{"compound": "NiAuF₆", "space_group": "C2/c", "method": "r²SCAN+U", "magnitude of the Ni spin magnetic moment with spin-orbit coupling [μB]": 1.66, "magnitude of the Au spin magnetic moment with spin-orbit coupling [μB]": 0.36, "net spin magnetisation including spin-orbit coupling [μB per formula unit]": 1.02}
{"compound": "Ba4Mn3ThO12", "space_group": "R-3m", "method": "r²SCAN+U", "magnitude of the Mn spin magnetic moment with spin-orbit coupling [μB]": 2.56}
{"compound": "LaMnInTe₃", "space_group": "Cmcm", "method": "r²SCAN+rVV10", "magnitude of the Mn spin magnetic moment with spin-orbit coupling [μB]": 4.27}
{"compound": "Sr₃Ni₂CmO₈", "space_group": "Amm2", "method": "r²SCAN+U", "Cm-site μ_spin magnitude (incl. SO coupling) [μB]": 6.18, "net spin magnetisation including spin-orbit coupling [μB per formula unit]": 7.83}
{"compound": "HfZr₂TiN", "space_group": "P4/mmm", "method": "DFT-r2SCAN", "magnitude of the Ti spin magnetic moment with spin-orbit coupling [μB]": 1.07}
{"compound": "Li₄PaNp₃S₈", "space_group": "R3̄m", "method": "DFT-r2SCAN", "magnitude of the Pa spin magnetic moment with spin-orbit coupling [μB]": 0.97, "magnitude of the Np spin magnetic moment with spin-orbit coupling [μB]": 3.52, "net spin magnetisation including spin-orbit coupling [μB per formula unit]": 13.55}
{"compound": "TiTa₂Fe₈Al", "space_group": "P3m1", "method": "DFT-r2SCAN", "magnitude of the Ti spin magnetic moment with spin-orbit coupling [μB]": 0.83, "magnitude of the Ta spin magnetic moment with spin-orbit coupling [μB]": 0.63, "magnitude of the Fe spin magnetic moment with spin-orbit coupling [μB]": 2.37, "net spin magnetisation including spin-orbit coupling [μB per formula unit]": 15.09}
{"compound": "VRhIrPt", "space_group": "Pmmm", "method": "DFT-r2SCAN", "magnitude of the V spin magnetic moment with spin-orbit coupling [μB]": 0.94, "magnitude of the Rh spin magnetic moment with spin-orbit coupling [μB]": 0.16, "magnitude of the Ir spin magnetic moment with spin-orbit coupling [μB]": 0.20, "net spin magnetisation including spin-orbit coupling [μB per formula unit]": 0.58}
{"compound": "CsUPo2", "space_group": "P63/mmc", "method": "r²SCAN+rVV10", "magnitude of the U spin magnetic moment with spin-orbit coupling [μB]": 2.73, "net spin magnetisation including spin-orbit coupling [μB per formula unit]": 2.92}
{"compound": "Am₈Sb₃O₈", "space_group": "C2/m", "method": "DFT-r2SCAN", "magnitude of the Sb spin magnetic moment with spin-orbit coupling [μB]": 0.26, "net spin magnetisation including spin-orbit coupling [μB per formula unit]": 46.85}
{"compound": "FeCo3Ir4", "space_group": "I4/mmm", "method": "DFT-r2SCAN", "magnitude of the Fe spin magnetic moment with spin-orbit coupling [μB]": 3.08, "magnitude of the Ir spin magnetic moment with spin-orbit coupling [μB]": 0.17, "net spin magnetisation including spin-orbit coupling [μB per formula unit]": 0.06}
{"compound": "MnFe₂Pt₉", "space_group": "P4/mmm", "method": "DFT-r2SCAN", "magnitude of the Mn spin magnetic moment with spin-orbit coupling [μB]": 4.09, "magnitude of the Fe spin magnetic moment with spin-orbit coupling [μB]": 3.57, "magnitude of the Pt spin magnetic moment with spin-orbit coupling [μB]": 0.38, "net spin magnetisation including spin-orbit coupling [μB per formula unit]": 14.29}
{"compound": "LiTl2VCl6", "space_group": "C2/m", "method": "r²SCAN+U+rVV10", "magnitude of the V spin magnetic moment with spin-orbit coupling [μB]": 1.73}
{"compound": "CsAgPuBr₅", "space_group": "C2/c", "method": "r²SCAN+rVV10", "magnitude of the Pu spin magnetic moment with spin-orbit coupling [μB]": 4.62, "net spin magnetisation including spin-orbit coupling [μB per formula unit]": 4.85}
{"compound": "Bi3CuO6", "space_group": "Cmc21", "method": "DFT-r2SCAN", "magnitude of the Cu spin magnetic moment with spin-orbit coupling [μB]": 0.16, "net spin magnetisation including spin-orbit coupling [μB per formula unit]": 0.27}
{"compound": "Sr₂RhPtN", "space_group": "P4/mmm", "method": "DFT-r2SCAN", "magnitude of the Rh spin magnetic moment with spin-orbit coupling [μB]": 0.17}
{"compound": "CsCeSn₂Cl₈", "space_group": "P1̄", "method": "r²SCAN+U", "magnitude of the Ce spin magnetic moment with spin-orbit coupling [μB]": 0.98, "net spin magnetisation including spin-orbit coupling [μB per formula unit]": 0.99}
{"compound": "Np2O2BrCl", "space_group": "P4mm", "method": "r²SCAN+U", "magnitude of the Np spin magnetic moment with spin-orbit coupling [μB]": 3.27, "net spin magnetisation including spin-orbit coupling [μB per formula unit]": 7.76}
{"compound": "TiAgAuIn", "space_group": "I4̄m2", "method": "DFT-r2SCAN", "magnitude of the Ti spin magnetic moment with spin-orbit coupling [μB]": 0.76}
{"compound": "U₃Rh₃Sb₄", "space_group": "I4̄3d", "method": "DFT-r2SCAN", "magnitude of the U spin magnetic moment with spin-orbit coupling [μB]": 1.87}